Simulation summary

## orthorhombic Fe5 Ni2 Pd1 Pt2 (#47), (110) surface plane, 8.5 Å film
DFT (PBEsol) results
work function: 5.09 eV